First-principles data

At the r²SCAN level, a (11-20)-oriented surface of La2RuSi (R3m) (8.4 Å thick layer) shows a mean nearest-neighbour distance of 2.631 Å, a height difference between the highest and lowest nuclei in the film of 6.732 Å and a shortest interatomic contact of 2.360 Å.
At the GGA-PBEsol level, a (101)-oriented surface of Fe3GaAl2 (P4/mmm) (10.8 Å thick layer) shows a mean nearest-neighbour distance of 2.423 Å, a height difference between the highest and lowest nuclei in the film of 9.779 Å and a shortest interatomic contact of 2.368 Å.
According to r²SCAN, a (101)-oriented surface of Rh2Pt (I4/mmm) (10.5 Å thick layer) has a mean nearest-neighbour distance of 2.610 Å, a height difference between the highest and lowest nuclei in the film of 9.348 Å and a shortest interatomic contact of 2.564 Å.
At the r²SCAN level, a (010)-oriented surface of RhNi3Si2 (Pmc21) (20.7 Å thick layer) shows a mean nearest-neighbour distance of 2.275 Å, a height difference between the highest and lowest nuclei in the film of 19.27 Å and a shortest interatomic contact of 2.189 Å.
According to r²SCAN, a (100)-oriented surface of cesium copper tribromide (I4/mmm) (14.6 Å thick layer) has a mean nearest-neighbour distance of 2.627 Å, a height difference between the highest and lowest nuclei in the film of 14.46 Å and a shortest interatomic contact of 2.292 Å.
At the GGA-PBEsol level, a (010) film of Fe2P2O7 (about 12 Å thick, with Co for the outermost Fe) shows a mean nearest-neighbour distance of 1.615 Å, a vertical height h between the lowest and highest atoms of 10.70 Å and a minimum distance d_min from a substitution site to any atom in the rest of the slab of 1.946 Å.
According to r²SCAN, the (11-20) surface of InBiO2 (R-3m) (8.4 Å film) has a mean nearest-neighbour distance of 2.183 Å, a height difference between the highest and lowest nuclei in the film of 6.696 Å and a shortest interatomic contact of 2.037 Å.
According to r²SCAN, the (11-20) surface of Mg2Pd4In3 (P-3m1) (9.1 Å film) has a mean nearest-neighbour distance of 2.687 Å, a height difference between the highest and lowest nuclei in the film of 7.634 Å and a shortest interatomic contact of 2.619 Å.
At the r²SCAN level, a (110)-oriented surface of BaCd (Pm-3m) (8.8 Å thick layer) shows a mean nearest-neighbour distance of 3.579 Å, a height difference between the highest and lowest nuclei in the film of 6.012 Å and a shortest interatomic contact of 3.490 Å.
According to rVV10, a two-dimensional crystal of HfTiSnS6 (R3) (2-layer slab) has a mean nearest-neighbour distance of 2.486 Å, a vertical height h between the lowest and highest atoms of 8.753 Å and an average interlayer distance d of 5.840 Å.
At the r²SCAN level, the (11-20) surface of CaCuAs (P-6m2) (10.2 Å film) shows a mean nearest-neighbour distance of 2.527 Å, a height difference between the highest and lowest nuclei in the film of 8.383 Å and a shortest interatomic contact of 2.279 Å.
At the HSE level, a (100)-oriented surface of Cd2Zn3S2Se3 (Imm2) (8.0 Å thick layer) shows a mean nearest-neighbour distance of 2.419 Å, a height difference between the highest and lowest nuclei in the film of 6.812 Å and a shortest interatomic contact of 2.293 Å.
According to r²SCAN, the (110) surface of Ga2SnTe (I-42d) (10.9 Å film) has a mean nearest-neighbour distance of 2.657 Å, a height difference between the highest and lowest nuclei in the film of 9.733 Å and a shortest interatomic contact of 2.615 Å.
According to HSE, a (110)-oriented surface of ordered AlP0.5Sb0.5 (I-42d) (8.2 Å thick layer) has a mean nearest-neighbour distance of 2.418 Å, a height difference between the highest and lowest nuclei in the film of 6.782 Å and a shortest interatomic contact of 2.310 Å.
At the HSE level, a (110)-oriented surface of lithium cadmium borate (P-1) (13.1 Å thick layer) shows a mean nearest-neighbour distance of 1.584 Å, a height difference between the highest and lowest nuclei in the film of 11.85 Å and a shortest interatomic contact of 1.354 Å.
At the r²SCAN level, a (110)-oriented surface of Ca5Mg4Y (P4/mmm) (10.9 Å thick layer) shows a mean nearest-neighbour distance of 3.309 Å, a height difference between the highest and lowest nuclei in the film of 9.081 Å and a shortest interatomic contact of 3.243 Å.
At the GGA-PBEsol level, a (11-20) film of Mg2InN (about 8 Å thick (on the ordered crystal's own axes), with Tl for the outermost In) shows a mean nearest-neighbour distance of 2.314 Å, a vertical height h between the lowest and highest atoms of 6.265 Å and a minimum distance d_min from a substitution site to any atom in the rest of the slab of 3.108 Å.
According to HSE, a (100)-oriented surface of Cs2GeF2Cl4 (I4/mmm) (3.5 Å thick layer) has a mean nearest-neighbour distance of 2.381 Å, a height difference between the highest and lowest nuclei in the film of 3.288 Å and a shortest interatomic contact of 1.793 Å.
At the r²SCAN level, a (101)-oriented surface of Pt4AuCu (P4/mmm) (10.7 Å thick layer) shows a mean nearest-neighbour distance of 2.629 Å, a height difference between the highest and lowest nuclei in the film of 9.646 Å and a shortest interatomic contact of 2.560 Å.
According to r²SCAN, a (110)-oriented surface of ScRu2Bi (Fm-3m) (9.1 Å thick layer) has a mean nearest-neighbour distance of 2.702 Å, a height difference between the highest and lowest nuclei in the film of 7.238 Å and a shortest interatomic contact of 2.626 Å.
According to r²SCAN, a (11-20)-oriented surface of PtCu4Ga (P-3m1) (8.3 Å thick layer) has a mean nearest-neighbour distance of 2.496 Å, a height difference between the highest and lowest nuclei in the film of 6.807 Å and a shortest interatomic contact of 2.467 Å.
At the GGA-PBEsol level, the (100) surface of Ir2CoNi (I-4m2) (3.6 Å film) shows a mean nearest-neighbour distance of 2.447 Å, a height difference between the highest and lowest nuclei in the film of 1.905 Å and a shortest interatomic contact of 2.439 Å.
According to r²SCAN, a (010)-oriented surface of MgNi5P2 (Immm) (15.9 Å thick layer) has a mean nearest-neighbour distance of 2.229 Å, a height difference between the highest and lowest nuclei in the film of 14.84 Å and a shortest interatomic contact of 2.099 Å.
At the r²SCAN level, the (10-10) surface of Zr3IrNi2Zn3 (P-62m) (6.1 Å film) shows a mean nearest-neighbour distance of 2.535 Å, a height difference between the highest and lowest nuclei in the film of 4.487 Å and a shortest interatomic contact of 2.446 Å.